Crystal; Symmetry; Functional; Result; observed
Rb2(O2)Br2; P-3m1; r2SCAN+rVV10; magnetisation μ_0M 0.12 T; -
AuPt2Ni; P4mm, no. 99; r²SCAN; "magnetisation μ_0M 0.28 T; DOS spin polarization at E_F -50 %"; -
Rb3Tl2US6; C2/m; r2SCAN+rVV10; "magnetisation μ_0M 0.031 T; DOS spin polarization at E_F -12 %"; -
CePSe; C2/m, no. 12; r²SCAN; "magnetisation μ_0M 0.16 T; DOS spin polarization at E_F 80 %"; -
In7Co2Mg3; C2/c, no. 15; r²SCAN; "magnetisation μ_0M 0.057 T; DOS spin polarization at E_F 0.0 %"; -
ordered Rb0.5K1.5PtAs; Pm, no. 6; r2SCAN+rVV10; "magnetisation μ_0M 0.053 T; DOS spin polarization at E_F -37 %"; -
Ni2Co; P-3m1, no. 164; r²SCAN; "magnetisation μ_0M 1.21 T; DOS spin polarization at E_F -72 %"; -
IrCo4; Imma, no. 74; r²SCAN; "magnetisation μ_0M 1.67 T; DOS spin polarization at E_F -64 %"; -
1T-CrSe2; -; r2SCAN+rVV10; "magnetisation μ_0M 0.44 T; DOS spin polarization at E_F 53 %"; -
Fe3Sn; Pmmn; r²SCAN; "magnetisation μ_0M 1.65 T; DOS spin polarization at E_F -32 %"; Fe3Sn (P63/mmc): saturation magnetisation 1.48 T (300 K)
PaNiKTe3; P2_1/m, no. 11; r2SCAN+rVV10; "magnetisation μ_0M 0.005 T; DOS spin polarization at E_F 70 %"; -
GdLiP4O12; C2/c, no. 15; r²SCAN; magnetisation μ_0M 0.36 T; -
U3ScBa4O12; C2/m, no. 12; r2SCAN+U; magnetisation μ_0M 0.18 T; -
Sn2Ba5As; I4/mcm, no. 140; r²SCAN; "magnetisation μ_0M 0.035 T; DOS spin polarization at E_F 68 %"; -
La2MgCo9; R3m; r²SCAN; "magnetisation μ_0M 0.85 T; DOS spin polarization at E_F -63 %"; -
CsNp(AsO4)2; P-3; r²SCAN; magnetisation μ_0M 0.10 T; -